compound, case, method, "mean distance from H to 2 Al neighbours (for the defect's H, 64-site cell, one k-point) [Å]", "mean distance from C to 4 Al neighbours (for the defect's C, 64-site cell, one k-point) [Å]", net spin moment [μB]
B3 aluminum arsenide, "nearest-neighbor C_{As}–Hᵢ pair, q = -2, C2v", DFT-r2SCAN, 1.784, 2.004, 0